Simulation summary

DFT (r2SCAN) run on Pt3W (I4/mmm), (001) biaxial strain, ε = -2.25% finished: density of states N(E) averaged over approximately E_F ± 0.2 eV = 0.536 states/eV per atom, average v_F = 5.516 10⁵ m/s, strain energy = 19.42 meV atom⁻¹, average in-plane stress (tensile positive) = -9.938 GPa